We ran HSE06 ΔSCF on a C atom (bonded to 1 N at 1.57 Å and 3 Si at 1.90 to 1.94 Å; bonded to the added N; 1.4 Å into the 4H-SiC from the interface at the Si face (0001) of 4H-SiC) at a Si dangling bond (backed by three C) with N in place of the Si (charge 0; 1.1 Å into the 4H-SiC from the interface at the Si face (0001) of 4H-SiC) in a stack of SiO$_{2}$/4H-SiC structure with polar interfaces (remark: atoms' shifts narrowly missed their lab check; one small model of the interface) and found that its core-level C 1s binding-energy shift (relative to the mean line inside the 4H-SiC without the defect) is 1.29 eV. When O at the C position next to Sc at the Si position in 4H-silicon carbide (4H polytype, charge +1, on the C site with 4 Si at 1.88 to 1.90 Å and the Si site with 4 C at 1.88 to 1.89 Å, atom: C with 3 Si at 1.83 Å and 1 Sc at 2.09 Å, 2.1 Å from the defect) is calculated with PBEsol ΔSCF on r2SCAN geometries (remark: such values missed their lab check), the core-level C 1s binding-energy shift (relative to the same site in the perfect crystal) is -0.55 eV and the core-level C 1s binding-energy shift (relative to the mean over C's sites in the perfect crystal) is -0.57 eV. When a C atom (bonded to O and Mo; one of 6 alike) of intact adsorbed Mo(CO)6 on am-HfO$_{2}$ with a surface F concentration of 6.7 at./nm² (θ = 0.84 nm⁻²) is calculated with HSE06 ΔSCF on r2SCAN+rVV10 geometries (remark: not checked against measurements; one small patch, and a learned potential made the glass; the surface is metastable, as it has a lower form), the core-level C 1s binding-energy shift (relative to C bonded to O and Mo in gaseous hexacarbonylmolybdenum) is 0.01 eV. We ran r2SCAN ΔSCF on r2SCAN+rVV10 geometries on a C atom (in C2H6N; bonded to 3 H and N; one of 2 alike) of reacted Ta(NMe2)5 (split into C8H24N4Ta (on Al and O) and C2H6N (on Al)) on bare (0001) surface of α-Al$_{2}$O$_{3}$ (θ = 0.73 nm⁻²) (remark: not checked against measurements; other products may be lower) and found that its core-level C 1s binding-energy shift (relative to C bonded to 3 H and N in gaseous Ta(NMe2)5) is -0.71 eV and its initial-state part of the C 1s shift (relative to C bonded to 3 H and N in gaseous Ta(NMe2)5) is -0.11 eV. We ran PBEsol ΔSCF on r2SCAN+rVV10 geometries on a C atom (bonded to 3 H and Ga; one of 3 alike) of intact adsorbed GaMe3 on OH/H-terminated AlN(10$\bar{1}$0) (one OH on each top-layer Al, one H on each top-layer N) (θ = 1.08 nm⁻²) (remark: not checked against measurements; the surface is metastable, as it has a lower form) and found that its core-level C 1s binding-energy shift (relative to C bonded to 3 H and Ga in gaseous GaMe3) is -1.73 eV. We ran r2SCAN ΔSCF on r2SCAN+rVV10 geometries on a C atom (in C3H9ClSbSiTe; bonded to 3 H and Si; one of 3 alike) of the adsorbed product of the step O-SbCl2* + Te(SiMe3)2 → O-SbCl(Te(SiMe3))* + SiMe3Cl (earlier: SbCl3 binds at O-H and loses Cl as HCl) on α-cristobalite SiO2(101) with 4.9 single silanols per nm² (coverage 0.61 per nm²) (remark: not checked against measurements; the product may have lower forms; less sure, as electrons probably drifted into a level that the hole pulls down) and found that its core-level C 1s binding-energy shift (relative to C bonded to 3 H and Si in gaseous Te(SiMe3)2) is -0.33 eV and its final-state (screening) part of the C 1s shift (relative to C bonded to 3 H and Si in gaseous Te(SiMe3)2) is -0.51 eV. We ran PBEsol ΔSCF on r2SCAN+rVV10 geometries on a C atom (bonded to H, O and C, and to N of the surface) of intact adsorbed MeCHO on a-Si$_{2}$N$_{2}$O whose surface holds 1.7 NH$_{2}$, 3.4 OH and 3.4 NH per nm² (θ = 0.85 nm⁻²) (remark: not checked against measurements; one small patch, and a learned potential made the glass; the surface is metastable, as it has a lower form; at best metastable, as a reacted form is lower) and found that its core-level C 1s binding-energy shift (relative to C bonded to H, O and C in gaseous MeCHO) is -1.39 eV. We ran RPBE ΔSCF on r2SCAN+rVV10 geometries on a C atom (bonded to H and 2 C; one of 3 alike) of intact adsorbed NiCp2 on bare CoSi$_{2}$(111) slab whose topmost trilayer is Si–Co–Si (θ = 0.91 nm⁻²) (remark: not checked against measurements; partly dissociated, with a bond stretched by over 18%) and found that its core-level C 1s binding-energy shift (relative to C bonded to 4 H in gaseous CH4, after adding the adsorbate-free surface's work function) is -2.07 eV. We ran PBEsol ΔSCF on r2SCAN+rVV10 geometries on a C atom (in C5H9O2; bonded to 3 H and C; one of 2 alike) of reacted acetylacetone (enol) (turned into C5H9O2 (with H from the slab, on Si)) on fully H-covered Si(111) (one terminal H per top Si) (θ = 0.87 nm⁻²) (remark: not checked against measurements; other products may be lower) and found that its core-level C 1s binding-energy shift (relative to C bonded to 3 H and C in gaseous Hacac, a mean over 2 such atoms) is -1.68 eV. We ran r2SCAN ΔSCF on r2SCAN+rVV10 geometries on a C atom (in C3H9Si; bonded to 3 H and Si; C-Si 1.88 Å) of reacted SiMe3Cl (split into C3H9Si (on O) and Cl (on Ti)) on clean (110) face of TiO$_{2}$ in the rutile structure (θ = 0.87 nm⁻²) (remark: not checked against measurements; other products may be lower) and found that its core-level C 1s binding-energy shift (relative to C bonded to 3 H and Si in gaseous SiMe3Cl) is -0.61 eV, its initial-state part of the C 1s shift (relative to C bonded to 3 H and Si in gaseous SiMe3Cl) is 0.70 eV and its final-state (screening) part of the C 1s shift (relative to C bonded to 3 H and Si in gaseous SiMe3Cl) is -1.31 eV. When a C atom (in C6H17HfN2O; bonded to 3 H and C; one of 2 alike) of the adsorbed product of the step O-Hf(NEtMe)3* + H2O → O-Hf(NEtMe)2(OH)* + HNEtMe (earlier: Hf(NEtMe)4 binds at O-H and loses NEtMe as HNEtMe) on hydroxylated monoclinic ZrO2(-111), with 4.5 bridging OH per nm² (coverage 0.75 per nm²) is calculated with PBEsol ΔSCF on r2SCAN+rVV10 geometries (remark: not checked against measurements; the product may have lower forms), the core-level C 1s binding-energy shift (relative to C bonded to 3 H and C in gaseous Hf(NEtMe)4) is -0.83 eV. We ran PBEsol ΔSCF on r2SCAN+rVV10 geometries on a C atom (bonded to 2 H, O and C; one of 3 alike) of intact adsorbed (3-aminopropyl)triethoxysilane on Ru(0001), with a quarter layer of O in hcp hollows (2×2) (coverage 0.57 per nm²) (remark: not checked against measurements; the hole is probably overscreened in this small cell) and found that its core-level C 1s binding-energy shift (relative to C bonded to 2 H, O and C in gaseous APTES, after adding the adsorbate-free surface's work function) is 0.57 eV. We ran r2SCAN ΔSCF on r2SCAN+rVV10 geometries on a C atom (in C6H7; bonded to H and 2 C, and to Ti of the surface; one of 4 alike) of reacted Pt(MeCp)Me3 (split into C3H9Pt (on Si and Ti) and C6H7 (on Ti)) on clean C54-TiSi$_{2}$(001) (θ = 0.64 nm⁻²) (remark: not checked against measurements; the thin slab distorts; the surface is metastable, as it has a lower form; other products may be lower) and found that its core-level C 1s binding-energy shift (relative to C bonded to H, 2 C and Pt in gaseous Pt(MeCp)Me3, a mean over 4 such atoms, after adding the adsorbate-free surface's work function) is -1.94 eV, its initial-state part of the C 1s shift (relative to C bonded to H, 2 C and Pt in gaseous Pt(MeCp)Me3, a mean over 4 such atoms, after adding the adsorbate-free surface's work function) is 0.12 eV and its final-state (screening) part of the C 1s shift (relative to C bonded to H, 2 C and Pt in gaseous Pt(MeCp)Me3, a mean over 4 such atoms, after adding the adsorbate-free surface's work function) is -2.06 eV. When a C atom (bonded to 3 H and C; one of 6 alike) of intact adsorbed W(NtBu)2(NMe2)2 on clean (010) face of orthorhombic NiSi (Pnma, shortest axis b) (θ = 0.44 nm⁻²) is calculated with r2SCAN ΔSCF on r2SCAN+rVV10 geometries (remark: not checked against measurements; the thin slab distorts; the surface is metastable, as it has a lower form; partly dissociated, with a bond stretched by over 18%; a charge-transfer final state, so the main line may lie higher), the core-level C 1s binding-energy shift (relative to C bonded to 3 H and C in gaseous W(NtBu)2(NMe2)2, after adding the adsorbate-free surface's work function) is 0.00 eV and the final-state (screening) part of the C 1s shift (relative to C bonded to 3 H and C in gaseous W(NtBu)2(NMe2)2, after adding the adsorbate-free surface's work function) is -1.35 eV. We ran r2SCAN ΔSCF on r2SCAN+rVV10 geometries on a C atom (in C5H13AlO; bonded to 3 H and C; one of 2 alike) of reacted AlMe2(OiPr) (turned into C5H14AlO2 (with OH from the slab, on Si)) on OH/H-terminated Si$_{0.5}$Ge$_{0.5}$(100) (OH on Si and H on Ge of each dimer, alternating sides along the row) (θ = 0.82 nm⁻²) (remark: not checked against measurements; one random arrangement of the alloy; other products may be lower) and found that its core-level C 1s binding-energy shift (relative to C bonded to 3 H and C in gaseous AlMe2(OiPr)) is -1.33 eV, its initial-state part of the C 1s shift (relative to C bonded to 3 H and C in gaseous AlMe2(OiPr)) is 0.41 eV and its final-state (screening) part of the C 1s shift (relative to C bonded to 3 H and C in gaseous AlMe2(OiPr)) is -1.74 eV. We ran r2SCAN ΔSCF on r2SCAN+rVV10 geometries on a C atom (in C12H27HfO3; bonded to 3 H and C; one of 9 alike) of reacted Hf(OtBu)4 (split into C12H27HfO3 (on O) and C4H9O (on Mo)) on Mo(110) with half a monolayer of O adsorbed at three-fold hollows in a (2×1) pattern (θ = 0.55 nm⁻²) (remark: not checked against measurements; other products may be lower) and found that its core-level C 1s binding-energy shift (relative to C bonded to 3 H and C in gaseous Hf(OtBu)4, after adding the adsorbate-free surface's work function) is -0.35 eV, its initial-state part of the C 1s shift (relative to C bonded to 3 H and C in gaseous Hf(OtBu)4, after adding the adsorbate-free surface's work function) is 0.90 eV and its final-state (screening) part of the C 1s shift (relative to C bonded to 3 H and C in gaseous Hf(OtBu)4, after adding the adsorbate-free surface's work function) is -1.25 eV.